Calculated properties

crystal & case & theory & remark & Fermi level, counted upwards from the conduction band minimum, at which the ion takes two electrons and parts into a neutral O vacancy and a distant ion (charge +1) [eV] \\
\hline
fluorine substituting for oxygen in amorphous InGaZnO₄ with a low density of 5.53 g/cm³ & oxygen site, original nearest neighbors: Ga 1.81 Å, Zn 1.92 Å, In 2.13 Å & HSE06 (relaxed in HSE06) & a learned potential made the glass; not checked against measurements; one site in one model & 0.08 \\